Pt<sub>12</sub>Ni<sub>6</sub>Mn (R-3); r2SCAN; mean atoms-in-molecules (AIM) charge on Mn 1.10 e; mean atoms-in-molecules (AIM) charge on Ni 0.45 e; mean atoms-in-molecules (AIM) charge on Pt -0.32 e
Zn<sub>2</sub>Sr<sub>2</sub>GeSi (P-6m2); r2SCAN; mean atoms-in-molecules (AIM) charge on Sr 1.40 e; mean atoms-in-molecules (AIM) charge on Zn -0.17 e; mean atoms-in-molecules (AIM) charge on Ge -1.25 e; mean atoms-in-molecules (AIM) charge on Si -1.21 e
RaScF5 (Cmcm); r2SCAN; mean atoms-in-molecules (AIM) charge on Ra 1.79 e; mean atoms-in-molecules (AIM) charge on Sc 2.25 e; mean atoms-in-molecules (AIM) charge on F -0.81 e
K3Fe2Cl9 (P-3m1); r2SCAN+U+rVV10; mean atoms-in-molecules (AIM) charge on K 0.89 e; mean atoms-in-molecules (AIM) charge on Fe 1.65 e; mean atoms-in-molecules (AIM) charge on Cl -0.66 e
In<sub>4</sub>Sr<sub>4</sub>Ba<sub>5</sub> (I4/m); r2SCAN; mean atoms-in-molecules (AIM) charge on Ba 0.91 e; mean atoms-in-molecules (AIM) charge on Sr 1.12 e; mean atoms-in-molecules (AIM) charge on In -2.21 e
AlInBa<sub>2</sub>O<sub>5</sub> (Imma); r2SCAN; mean atoms-in-molecules (AIM) charge on Ba 1.56 e; mean atoms-in-molecules (AIM) charge on In 1.94 e; mean atoms-in-molecules (AIM) charge on Al 2.54 e; mean atoms-in-molecules (AIM) charge on O -1.52 e
Zn<sub>22</sub>Ir<sub>3</sub> (C2/m); r2SCAN; mean atoms-in-molecules (AIM) charge on Ir -1.27 e; mean atoms-in-molecules (AIM) charge on Zn 0.17 e
C<sub>7</sub>H<sub>13</sub>NO<sub>2</sub> (P-1); r2SCAN+rVV10; mean atoms-in-molecules (AIM) charge on C 0.30 e; mean atoms-in-molecules (AIM) charge on H 0.13 e; mean atoms-in-molecules (AIM) charge on O -1.29 e; mean atoms-in-molecules (AIM) charge on N -1.18 e
PtCs<sub>2</sub>Te<sub>2</sub> (Immm); r2SCAN+rVV10; mean atoms-in-molecules (AIM) charge on Cs 0.74 e; mean atoms-in-molecules (AIM) charge on Pt -0.51 e; mean atoms-in-molecules (AIM) charge on Te -0.49 e
Ti<sub>5</sub>Sb<sub>8</sub> (I4<sub>1</sub>22); r2SCAN; mean atoms-in-molecules (AIM) charge on Ti 1.25 e; mean atoms-in-molecules (AIM) charge on Sb -0.78 e
glycine silver nitrate (P2<sub>1</sub>/c); r2SCAN+rVV10; mean atoms-in-molecules (AIM) charge on Ag 0.69 e; mean atoms-in-molecules (AIM) charge on C 1.01 e; mean atoms-in-molecules (AIM) charge on O -0.84 e; mean atoms-in-molecules (AIM) charge on N -0.13 e; mean atoms-in-molecules (AIM) charge on H 0.35 e
Mn<sub>3</sub>Fe<sub>2</sub>VP<sub>6</sub>O<sub>24</sub> (P1); r2SCAN+U; mean atoms-in-molecules (AIM) charge on Mn 2.04 e; mean atoms-in-molecules (AIM) charge on Fe 1.58 e; mean atoms-in-molecules (AIM) charge on V 2.33 e; mean atoms-in-molecules (AIM) charge on P 3.90 e; mean atoms-in-molecules (AIM) charge on O -1.46 e